Calculated properties

## Al on In's site near the interface of amorphous HfO2 on amorphous In2O3, 3.0 Å into the amorphous In2O3 from interface 1
r2SCAN meta-GGA results
remark: one site in one model; the glass itself may hold the carrier; the same calculation in HSE06 missed its lab check
transition level above valence band of amorphous In2O3 (+2/0): 0.74 eV